Calculations on ordered Sn0.25Ge0.125Si0.625 (space group P3m1) (+1.6% (0001) biaxial strain) with r²SCAN yield a strain along the (0001) plane normal of -0.484 %. Calculations on CaSr2O3 (space group P-3m1) (-0.5% (0001) biaxial strain) with r²SCAN yield a strain along the (0001) plane normal of 0.319 %. With r²SCAN, we obtain for hexagonal zinc telluride (space group P63mc) (+2.4% (0001) biaxial strain) a strain along the (0001) plane normal of -1.125 %. With r²SCAN, we obtain for ordered Sn0.25Si0.25Ge0.5 (space group P3m1) (+2% (0001) biaxial strain) a strain along the (0001) plane normal of -0.566 %. With r²SCAN, we obtain for Ga6N2P3As (space group P3m1) (+1% (0001) biaxial strain) a strain along the (0001) plane normal of -0.411 %. With r²SCAN, we obtain for ZnRh2Ba2 (space group R-3m) (-0.8% (0001) biaxial strain) a strain along the (0001) plane normal of 0.100 %. Calculations on Al2B5N6P (space group R3m) (+1.5% biaxial strain in the (0001) plane) with r²SCAN yield a strain along the (0001) plane normal of -0.418 %. Calculations on Mg2Zn2S3Te (space group R3m) (-0.75% biaxial strain in the (0001) plane) with HSE yield a strain along the (0001) plane normal of 0.469 %. Calculations on gallium(III) oxide (space group R3m) (-1% (0001) biaxial strain) with r²SCAN yield a strain along the (0001) plane normal of 0.627 %. With r²SCAN, we obtain for AlGa3InSb5 (space group R3m) (-2% (0001) biaxial strain) a strain along the (0001) plane normal of 0.989 %. Calculations on YHBr2 (space group P63/mmc) (-2.4% biaxial strain in the (0001) plane) with r2SCAN+D3(BJ) yield a strain along the (0001) plane normal of 1.067 %. With r²SCAN, we obtain for RhNiF6 (space group R-3) (-2.4% (0001) biaxial strain) a strain along the (0001) plane normal of 1.909 %. Calculations on ordered Ga0.25Al0.75N (space group R-3m) (-1% (0001) biaxial strain) with r²SCAN yield a strain along the (0001) plane normal of 0.199 %. Calculations on In2CdSiO6 (space group R3) (+0.75% (0001) biaxial strain) with r²SCAN yield a strain along the (0001) plane normal of -0.627 %. With r²SCAN, we obtain for Al2In3AsSb4 (space group R3m) (-1.5% (0001) biaxial strain) a strain along the (0001) plane normal of 0.832 %. Calculations on WC-type molybdenum phosphide (+0.5% (0001) biaxial strain) with r²SCAN yield a strain along the (0001) plane normal of -0.288 %.